DFT results

HSE gives W incorporated on the Nb sublattice (next to 3 S and 3 Se) in Li2Nb2Se3S in P3m1, No. 156 (on 1 of 8 sublattice sites) (remark: doubtful: it includes the strain energy of another functional's geometry) an energy of substitution of 3.24 eV.
r²SCAN gives a neutral Zn vacancy (next to 2 Au, 8 Ni and 2 Zn) in Ni6AuZn5 in P2/m (24-atom cell, from the pure elements) an E_form of 2.17 eV.
HSE gives Cd substituting for Al in ScCr2AlS6 in R3 (1 in 4) a computed largest gap near EF of 1.145 eV, a total magnetic moment per cell of 23 Bohr magnetons and a maximum spin magnetic moment on a single atom of 3.059 Bohr magnetons.
r²SCAN predicts that a (11-20)-oriented Sr2PdGa3 surface in P-6m2, No. 187 (6.5-Å-thick slab) has a mean distance to the closest neighbouring atom of 2.745 Å, a slab thickness between the outermost nuclei of 4.391 Å and a minimum atomic pair distance r_min of 2.403 Å.
PBEsol+DMFT gives a film with its surfaces parallel to the (0001) planes of RuIr2Co2 (~10 Å thick, indexed on the ordered crystal's axes, outermost Ir replaced by Rh) a largest lasting magnetic moment of any d shell in the paramagnetic regime of 0.743 Bohr magnetons, a largest instantaneous d-shell magnetic moment of 1.637 Bohr magnetons and an effective mass enhancement of 1.771.
r²SCAN gives K4Cu2AsSb in Amm2, No. 38 an a-axis lattice constant of 6.139 Å, a lattice parameter b of 10.31 Å and a length of lattice vector c of 7.639 Å.
LDA gives Li3Hg2In3Se3S5 in P1 (remark: doubtful: it includes the strain energy of another functional's geometry) a ΔH_mix relative to Li3Hg2In3Se8 (P-4) and Li3Hg2In3S8 (P-4) of 5.206 meV atom⁻¹.
DD-PBE0 predicts that a neutral vacancy on the Te sublattice (site 3 of 4) in Cd5ZnS2Te4 in P3m1, No. 156 (48 atoms per supercell) has a computed largest gap near EF of 1.114 eV and a computed HOMO-LUMO gap of 1.114 eV.